DFT results

Task: estimate the r2SCAN+U result for TlAl7Cr7HfSb8O48 (C2).
Answer: ΔH$_{f}$ -2.24 eV/atom